Computed values

With r²SCAN, we obtain for the Nᵢ defect in monoclinic hafnia (M_tot = 1 μ_B at q = +2, M_tot = 0 μ_B at q = +1) (remark: such energies were too low in their lab check) a vertical emission energy if radiative (electron capture at charge +2) of 1.40 eV.
Calculations on Ni on Si's site in 4H-SiC [P63mc] (on the hexagonal site of Si, net spin 3 μB at charge -1 and 2 μB at charge -2) with DD-r2SCAN (remark: such values missed their lab check) yield a vertical emission energy if radiative (electron capture at charge -1) of 0.78 eV, a vertical photoionization energy (electron release from charge -2) of 1.39 eV, a vertical emission energy if radiative (hole capture at charge -2) of 2.11 eV and a vertical photoionization energy (hole release from charge -1) of 2.73 eV.
Calculations on Hᵢ-S_Si in diamond cubic silicon (M_tot = 0 μ_B at q = +1, M_tot = 1 μ_B at q = 0) with DD-r2SCAN (remark: depends on the cell's size; such values missed their lab check) yield a vertical emission energy if radiative (electron capture at charge +1) of 0.08 eV, a vertical photoionization energy (electron release from charge 0) of 0.15 eV, a vertical emission energy if radiative (hole capture at charge 0) of 1.00 eV and a vertical photoionization energy (hole release from charge +1) of 1.07 eV.
With HSE, we obtain for the Sb_N defect in β-silicon nitride [P6₃/m] (N site type: 3 × Si at mean 1.74 Å, spin polarization 0 μB at q = +4 and 1 μB at q = +3) (remark: it has rearranged away from the named sites; an unsure charge correction; such energies were too low in their lab check) a vertical emission energy if radiative (electron capture at charge +4) of 4.79 eV and a vertical photoionization energy (hole release from charge +4) of 0.98 eV.
With HISS, we obtain for interstitial O in wurtzite GaN [P63mc] (net spin 1 μB at charge -1 and 0 μB at charge -2, in a metastable form at charge -1) (remark: one charge is never the lowest (negative U); such values missed their lab check) a vertical emission energy if radiative (electron capture at charge -1) of 0.55 eV, a vertical photoionization energy (electron release from charge -2) of 2.85 eV, a vertical emission energy if radiative (hole capture at charge -2) of 1.20 eV and a vertical photoionization energy (hole release from charge -1) of 3.51 eV.